DFT (LDA) gives a substitutional tantalum impurity at the zirconium site (Ta$_\text{Zr}$) in triclinic ZrBr$_2$I$_2$ (P$\bar{1}$) (1 out of 6) a M$_{tot}$ per cell of 0.999 Bohr magnetons and a largest local spin magnetic moment μ$_{spin}$ of 0.607 Bohr magnetons.
AM05 predicts that monoclinic LaPdAlGaGe (C2) has an electronic density of states near the Fermi level (within about 0.4 eV) of 0.282 states/eV per atom.
optPBE-vdW predicts that a substitutional tantalum impurity at the hafnium site (Ta$_\text{Hf}$) (site 2 of 2) in hexagonal Hf$_4$GaSnN$_2$ (P$\bar{6}$m2) (1 out of 16) has an electronic density of states near the Fermi level (within about 0.4 eV) of 0.390 states/eV per atom.
DFT (LDA) gives the neutral germanium vacancy (V$_\text{Ge}$) (site 1 of 2) in rhombohedral ordered Si$_{0.5}$Ge$_{0.25}$Sn$_{0.25}$ (R3m) (32-atom simulation cell, with respect to the elemental phases) a formation energy of 1.73 eV.
DFT-PBEsol predicts that the neutral titanium vacancy (V$_\text{Ti}$) in orthorhombic Ti$_2$TaAl$_3$ (Cmmm) (36-atom simulation cell, with respect to the elemental phases) has a formation energy of 2.35 eV.
DFT-HSE06 gives trigonal PdAuCuSn$_2$ (11$\bar{2}$0) (P3m1) (film 4.4 angstroms in thickness) (remark: doubtful: it includes the strain energy of another functional's geometry) a surface formation energy of 0.67 J m⁻².
DFT-PBEsol predicts that orthorhombic VW$_2$Si$_6$ (010) (Immm) (film 15.6 angstroms in thickness) has a mean nearest-neighbour distance of 2.541 angstrom, a slab thickness d between the centres of the outermost atoms of 14.20 angstrom and a min. internuclear distance of 2.464 angstrom.
PET-MAD-S 1.6 (machine-learned potential) gives a neutral Cu vacancy in Ag3Cu (P4/mmm) (32-atom cell, Cu-rich) a formation energy of 0.48 eV.
HSEsol predicts that monoclinic CsMgTlTe$_2$ (010) (C2/m) (film 9.4 angstroms in thickness) has an ionization energy of 4.71 eV.
DFT-HSE06 predicts that monoclinic SrY$_2$F$_8$ (001) (C2) (film 15.4 angstroms in thickness) has a calculated band gap E$_g$ of 8.39 eV.
MACE-MPA-0 (machine-learned potential) predicts that neutral titanium on the palladium site (Ti$_\text{Pd}$) in cubic Ti$_6$PdIn (Pm$\bar{3}$) (32-atom simulation cell, with respect to the elemental phases) has a formation energy of 1.93 eV.
PET-OMat-S (machine-learned potential) predicts that hexagonal CaLa$_2$Ag$_6$ (P6/mmm) has a volume per atom of 24.8 A^3/atom.